{"formula": "LiGaO2", "sg": "Pna21", "xc": "r2SCANh", "energy of formation [eV/atom]": -2.2}
{"formula": "MnReCl6", "sg": "P312", "xc": "r2SCAN+U", "largest atomic moment [μB]": 4.48, "magnetisation [T]": 0.00, "lead of parallel spins over the best other order [meV per magnetic atom]": -12}
{"formula": "orthorhombic LiPtCrO4", "sg": "Imma", "xc": "DFT (r2SCAN)", "energy of formation [eV/atom]": -1.7}
{"formula": "tetragonal CsLi5S3", "sg": "P4/nmm", "xc": "DFT-PBE", "net moment [μB/atom]": 0.0}
{"formula": "orthorhombic MgIr5Zn2B2", "sg": "Cmmm", "xc": "DFT (r2SCAN)", "density [g/cm³]": 14.44, "energy above competing phases [meV/atom]": 35, "cohesive energy [eV/atom]": 5.63, "states at Fermi level [per eV per atom]": 0.37}
{"formula": "monoclinic antimony monoiodide", "sg": "C2/m", "xc": "rev-vdW-DF2", "volume [Å³/atom]": 38}
{"formula": "K2ThO3", "sg": "C2/m", "xc": "DFT (r2SCAN)", "energy of formation [eV/atom]": -2.8}
{"formula": "monoclinic LiOH·H2O", "sg": "P2", "case": "compare: structure", "xc": "RPBE against the same structure", "energy in RPBE above the lower structure in its try's report [meV per atom]": 129}